Simulation summary

formula, symmetry, case, theory, remark, Arrhenius activation energy of the c-axis mass-transport diffusion coefficient of Hf (not the tracer coefficient) at 300 °C [eV], log₁₀ of the c-axis Hf diffusivity for net mass transport (not the tracer diffusivity) in cm²/s at 100 °C, log₁₀ of the c-axis Hf diffusivity for net mass transport (not the tracer diffusivity) in cm²/s at 300 °C, log₁₀ of the c-axis Hf diffusivity for net mass transport (not the tracer diffusivity) in cm²/s at 400 °C
orthorhombic hafnium monosilicide, Pnma, stoichiometric crystal, PBEsol + transition-state theory with r2SCAN vibrations, the same calculation in r2SCAN missed its lab check on diffusion in compounds; a lower path may exist, 6.17, -83.3, -54.2, -46.2